DFT results

Compound	Space group	System	Functional	Result
SiTeS	P1̄, #2	temperature: 600, bands: hse06, carriers: holes, doping: 19	AMSET without the carriers' screening of phonons (r2SCAN's bands fitted to HSE06's, with spin-orbit coupling)	p-type Seebeck coefficient S (10¹⁹ cm⁻³, 600 K, AMSET) 515 μV K⁻¹
La4Ti3O12	R-3	-	r²SCAN	enthalpy of formation -3.66 eV atom⁻¹